Computed values

Within HSE06 (partly with r2SCAN force constants) + T-matrix and Boltzmann transport, an In atom occupying a C lattice site in β-silicon carbide (defect conc. 1E20/cm3, q = +2, 3 unpaired e⁻, excl. free-carrier scattering) (remark: the same calculation in r2SCAN missed its lab check on dopants that give free carriers; leaves out scattering by the defect's spin or reorientation; from a small supercell, whose images affect the defect strongly) is found to have an average defect scattering rate of 2 THz phonons from mass contrast alone of 1.1 ns⁻¹, an average defect scattering rate of 3 THz phonons from mass contrast alone of 9.2 ns⁻¹, an average defect scattering rate of 4 THz phonons from mass contrast alone of 67 ns⁻¹, an average defect scattering rate of 6 THz phonons from mass contrast alone of 320 ns⁻¹, an average defect scattering rate of 8 THz phonons from mass contrast alone of 85 ns⁻¹ and an average defect scattering rate of 12 THz phonons from mass contrast alone of 71 ns⁻¹.